[MS-PBEl] Ag3Te (Pm-3m, #221), Au_Ag, 1/24 substitution (remark: doubtful: it includes the strain energy of another functional's geometry): energy of substitution = 0.11 eV